Compound, Symmetry, System, Theory, Result
AlIn3P2AsSb, P1, -1% uniaxial strain along [010], DFT (r2SCAN), energy difference ΔE with respect to the unstrained lattice 0.493 meV per atom; applied uniaxial stress (σ > 0 for tension) -0.579 GPa
Al2SrC2, P-3m1, biaxially strained by +2.4% in the (0001) plane, DFT (LDA), energy difference ΔE with respect to the unstrained lattice 14.44 meV per atom; average in-plane stress (tensile positive) 6.794 GPa
Bi2CsF7, Cmmm, "ε_[001] = +0.75%, uniaxial", SOGGA, energy difference ΔE with respect to the unstrained lattice 0.263 meV per atom; applied uniaxial stress (σ > 0 for tension) 0.977 GPa
Y2TeSeF2, C2/m, biaxially strained by +0.5% in the (010) plane, DFT (r2SCAN), energy difference ΔE with respect to the unstrained lattice 0.467 meV per atom; average in-plane stress (tensile positive) 0.657 GPa
Ga4AsPSb2, I-4, +1% uniaxial strain along [100], PET-OMAD-S (machine-learned potential), energy difference ΔE with respect to the unstrained lattice 0.490 meV per atom; applied uniaxial stress (σ > 0 for tension) 0.651 GPa
Mg2H2O3, P-3m1, "ε_[11-20] = -3%, uniaxial", r²SCAN+D3(BJ), energy difference ΔE with respect to the unstrained lattice 5.112 meV per atom; applied uniaxial stress (σ > 0 for tension) -6.730 GPa
InSbSe3, Cmc2_1, "+3% strain along [100], no Poisson relaxation", MACE-MPA-0+D3(BJ) (machine-learned potential), energy difference ΔE with respect to the unstrained lattice 5.708 meV per atom; applied uniaxial stress (σ > 0 for tension) 2.212 GPa
MoW3S2Se6, P3m1, "(0001) in-plane biaxial strain of +1.5%, no out-of-plane cell relaxation", r²SCAN+D3(BJ), energy difference ΔE with respect to the unstrained lattice 7.000 meV per atom; average in-plane stress (tensile positive) 3.661 GPa
PdKCsGe2, P-6m2, "(10-10) in-plane biaxial strain of +2%, no out-of-plane cell relaxation", B3LYP, energy difference ΔE with respect to the unstrained lattice 7.303 meV per atom; average in-plane stress (tensile positive) 1.210 GPa
GaAuTi, F-43m, biaxially strained by -3.6% in the (001) plane, MS2, energy difference ΔE with respect to the unstrained lattice 22.34 meV per atom; average in-plane stress (tensile positive) -5.155 GPa
CdO, Fm-3m, +2.4% biaxial strain in the (001) plane, PET-OMat-S (machine-learned potential), energy difference ΔE with respect to the unstrained lattice 7.059 meV per atom; average in-plane stress (tensile positive) 3.313 GPa
silver orthophosphate, P-3m1, "ε_[11-20] = +0.5%, uniaxial", PET-OMAD-S (machine-learned potential), energy difference ΔE with respect to the unstrained lattice 0.070 meV per atom; applied uniaxial stress (σ > 0 for tension) 0.329 GPa
SnAl2MgO6, R3, biaxially strained by +1% in the (0001) plane, DFT (r2SCAN), energy difference ΔE with respect to the unstrained lattice 2.909 meV per atom; average in-plane stress (tensile positive) 4.739 GPa
niobium arsenide, I4_1md, applied [100]–[001] shear of +5.4%, rev-vdW-DF2, energy difference ΔE with respect to the unstrained lattice 12.66 meV per atom; τ 4.575 GPa
chalcopyrite zinc silicon phosphide, I-42d, "(001) in-plane biaxial strain of +1.5%, no out-of-plane cell relaxation", DFT (r2SCAN), energy difference ΔE with respect to the unstrained lattice 5.256 meV per atom; average in-plane stress (tensile positive) 2.974 GPa
beta-TaNO, P21/c, +1% biaxial strain in the (001) plane, DFT-PBEsol, energy difference ΔE with respect to the unstrained lattice 3.572 meV per atom; average in-plane stress (tensile positive) 5.313 GPa
rhombohedral antimony(III) telluride, -, "ε_[1-100] = -1.6%, uniaxial", HSE06+D3(BJ), energy difference ΔE with respect to the unstrained lattice 1.703 meV per atom; applied uniaxial stress (σ > 0 for tension) -1.096 GPa
Ga6InP7, R3m, biaxially strained by +1% in the (0001) plane, DFT-PBEsol, energy difference ΔE with respect to the unstrained lattice 2.320 meV per atom; average in-plane stress (tensile positive) 1.756 GPa
Ag2InBS4, I-4, +2% biaxial strain in the (001) plane, r²SCAN+D3(BJ), energy difference ΔE with respect to the unstrained lattice 3.078 meV per atom; average in-plane stress (tensile positive) 1.220 GPa
Cd3Mg2S3Se2, R3m, biaxially strained by -1.5% in the (0001) plane, DFT (r2SCAN), energy difference ΔE with respect to the unstrained lattice 3.447 meV per atom; average in-plane stress (tensile positive) -1.452 GPa
AlGa4PAs4, R3m, biaxially strained by -1.5% in the (0001) plane, DFT-PBEsol, energy difference ΔE with respect to the unstrained lattice 5.336 meV per atom; average in-plane stress (tensile positive) -2.632 GPa
CaB2HfO6, R-3c, biaxially strained by -3.6% in the (0001) plane, DFT (r2SCAN), energy difference ΔE with respect to the unstrained lattice 24.83 meV per atom; average in-plane stress (tensile positive) -9.931 GPa
Mg8SeSTe6, Pm, +1% uniaxial strain along [010], r²SCAN+D3(BJ), energy difference ΔE with respect to the unstrained lattice 0.374 meV per atom; applied uniaxial stress (σ > 0 for tension) 0.389 GPa
PtSeSO8, Cm, "(010) in-plane biaxial strain of +1.6%, no out-of-plane cell relaxation", rVV10, energy difference ΔE with respect to the unstrained lattice 1.535 meV per atom; average in-plane stress (tensile positive) 1.061 GPa
Tl2ZrF6, P-3m1, +3% biaxial strain in the (0001) plane, DFT (r2SCAN), energy difference ΔE with respect to the unstrained lattice 4.633 meV per atom; average in-plane stress (tensile positive) 1.387 GPa
GaCdSbSe, R3m, biaxially strained by -1% in the (0001) plane, PET-OMAD-S (machine-learned potential), energy difference ΔE with respect to the unstrained lattice 1.625 meV per atom; average in-plane stress (tensile positive) -0.967 GPa
cubic dicalcium stannide, -, "ε_[001] = +1%, uniaxial", BLYP+D3, energy difference ΔE with respect to the unstrained lattice 0.593 meV per atom; applied uniaxial stress (σ > 0 for tension) 0.559 GPa
TaIrSi, F-43m, "-4.5% uniaxial strain along [111], other dimensions held", DFT (r2SCAN), energy difference ΔE with respect to the unstrained lattice 45.76 meV per atom; applied uniaxial stress (σ > 0 for tension) -19.48 GPa
NiZr3O, Cmcm, biaxially strained by +2% in the (001) plane, MACE-MPA-0 (machine-learned potential), energy difference ΔE with respect to the unstrained lattice 7.507 meV per atom; average in-plane stress (tensile positive) 3.599 GPa
Ca2V2O7, P-1, -1% biaxial strain in the (001) plane, DFT (r2SCAN), energy difference ΔE with respect to the unstrained lattice 1.453 meV per atom; average in-plane stress (tensile positive) -1.801 GPa
Rb3KCl4F4, Amm2, applied [001]–[100] shear of +3.6%, DFT (r2SCAN), energy difference ΔE with respect to the unstrained lattice 0.392 meV per atom; τ 0.146 GPa
Co2LuLaSi2, Imma, "ε_[100] = -2.4%, uniaxial", DFT (r2SCAN), energy difference ΔE with respect to the unstrained lattice 7.128 meV per atom